DFT results

C2H4 adsorption on Si(100)-2×1 with a single Cl on each atom of every dimer, coverage 0.85 per nm², reacted: 2 of its C on 1 Si, inserted into a surface bond, and in the surface 1 Si-Si bond opened
functional: ωB97M-V//r2SCAN+rVV10
remark: not checked against measurements; other products may be lower
adsorption energy with surface reaction, referenced to the gas-phase molecule (exothermic negative): -0.81 eV

Si0.5Ge0.5(100)-(2×1) with H-capped dimers (one H per dimer atom) and adsorbed CO, coverage 0.82 per nm², reacted: its C on 1 Ge and 1 Si, inserted into a surface bond, and in the surface 1 Ge-Si bond opened
functional: r2SCAN+rVV10
remark: not checked against measurements; one random arrangement of the alloy; other products may be lower
adsorption energy with surface reaction, referenced to the gas-phase molecule (exothermic negative): -0.23 eV

trisilylamine adsorbed on fluorinated monoclinic HfO2(001), with 7.6 bridging F per nm², coverage 0.95 per nm², reacted: split into Si2NH6 (on Hf) and SiH3 (on O), 1 Si-N bond opened
functional: rev-vdW-DF2//r2SCAN+rVV10
remark: not checked against measurements; one of several forms of this termination; the surface is metastable, as it has a lower form; other products may be lower
adsorption energy with surface reaction, referenced to the gas-phase molecule (exothermic negative): -0.91 eV

substrate-free MoS2 monolayer with sulfur vacancies on 1/16 of its top-face S sites and adsorbed Si2H6, coverage 0.72 per nm², reacted: split into SiH2 (on Mo) and SiH4 (unbound), 1 Si-H and 1 Si-Si bonds opened and 1 Si-H bond formed
functional: rev-vdW-DF2//r2SCAN+rVV10
remark: not checked against measurements; other products may be lower
adsorption energy with surface reaction, referenced to the gas-phase molecule (exothermic negative): -1.12 eV

XeF2 on the bare NiAl(110) surface, coverage 1.08 per nm², reacted: split into Xe (unbound) and 2 × F (on Al), 2 Xe-F bonds opened
functional: rev-vdW-DF2
remark: the same calculation in r2SCAN+rVV10 missed its lab check
adsorption energy with surface reaction, referenced to the gas-phase molecule (exothermic negative): -6.04 eV

adsorption system of HF on hydroxylated TiO2(001) (anatase), 4.7 terminal OH nm^-2, coverage 0.78 per nm², reacted: split into F (on Ti) and H (on O), 1 F-H bond opened
functional: r2SCAN+rVV10
remark: not checked against measurements; the real surface's reconstruction is left out; other products may be lower
adsorption energy with surface reaction, referenced to the gas-phase molecule (exothermic negative): -1.16 eV

SiHMe3 adsorbed on bare TiN(111), ending in Ti, coverage 1.08 per nm², reacted: split into SiC3H7 (on Ti) and 3 × H (on Ti), 1 Si-H and 2 C-H bonds opened
functional: vdW-DF2
remark: the same calculation in r2SCAN+rVV10 missed its lab check; other products may be lower
adsorption energy with surface reaction, referenced to the gas-phase molecule (exothermic negative): -5.11 eV

3-hexyne adsorbed on amorphous Si3N4 with 4.3 NH2 and 4.3 NH per nm², coverage 0.86 per nm², reacted: 1 of its C on 1 N, 1 of its C on 1 Si, inserted into a surface bond, and in the surface 1 Si-N bond opened
functional: RPBE-D3//r2SCAN+rVV10
remark: not checked against measurements; one small patch, and a learned potential made the glass; the surface is metastable, as it has a lower form; other products may be lower
adsorption energy with surface reaction, referenced to the gas-phase molecule (exothermic negative): -1.50 eV

SiH2Cl2(ads) on clean Ru(0001), coverage 0.99 per nm², reacted: split into SiCl2 (on Ru) and 2 × H (on Ru), 2 Si-H bonds opened
functional: r2SCAN+rVV10
remark: this method missed its lab check
adsorption energy with surface reaction, referenced to the gas-phase molecule (exothermic negative): -3.57 eV

N,N'-diisopropyl-N'',N''-dimethylguanidine adsorbed on α-cristobalite SiO2(101) with 4.9 single silanols per nm², coverage 0.61 per nm², reacted: C9H22N3 (with H from the surface, unbound)
functional: HSE06-D3//r2SCAN+rVV10
remark: the same calculation in r2SCAN+rVV10 missed its lab check; other products may be lower
adsorption energy with surface reaction, referenced to the gas-phase molecule (exothermic negative): -1.49 eV

F2(ads) on clean Mo(110), coverage 0.89 per nm², reacted: split into 2 × F (on Mo), 1 F-F bond opened
functional: r2SCAN+rVV10
remark: this method missed its lab check
adsorption energy with surface reaction, referenced to the gas-phase molecule (exothermic negative): -8.60 eV

MoCl5 on the bare CoSi2(111) surface, terminated by a complete Si-Co-Si trilayer, coverage 0.91 per nm², reacted: split into MoCl3 (on Co and Si), Cl (on Co and Si) and Cl (on Si), 2 Mo-Cl bonds opened
functional: vdW-DF2
remark: not checked against measurements; other products may be lower
adsorption energy with surface reaction, referenced to the gas-phase molecule (exothermic negative): -3.17 eV

MoOCl4(ads) on clean W(110), coverage 0.88 per nm², reacted: split into MoCl2 (on W), O (on W) and 2 × Cl (on W), 1 Mo-O and 2 Mo-Cl bonds opened
functional: r2SCAN+rVV10
remark: this method missed its lab check
adsorption energy with surface reaction, referenced to the gas-phase molecule (exothermic negative): -8.49 eV

Ti(OiPr)4 adsorbed on bare monoclinic ZrO2(-111), coverage 0.56 per nm², reacted: split into TiC9H21O3 (on O and Zr) and C3H7O (on Zr), 1 Ti-O bond opened
functional: rev-vdW-DF2//r2SCAN+rVV10
remark: not checked against measurements; other products may be lower
adsorption energy with surface reaction, referenced to the gas-phase molecule (exothermic negative): -3.18 eV

atomic F adsorbed on chlorinated α-Al2O3(0001), with 5.1 terminal Cl and 5.1 bridging OH per nm², coverage 0.73 per nm², reacted: on 1 Al, Cl came loose from the slab, and in the surface 1 Al-Cl bond opened
functional: ωB97M-V//r2SCAN+rVV10
remark: not checked against measurements; other products may be lower
adsorption energy with surface reaction, referenced to the gas-phase molecule (exothermic negative): -2.09 eV

SF6 on the bare AlN(10-10) surface, coverage 1.08 per nm², reacted: split into SF3 (on N) and 3 × F (on Al), 3 S-F bonds opened
functional: rev-vdW-DF2//r2SCAN+rVV10
remark: not checked against measurements; other products may be lower
adsorption energy with surface reaction, referenced to the gas-phase molecule (exothermic negative): -5.19 eV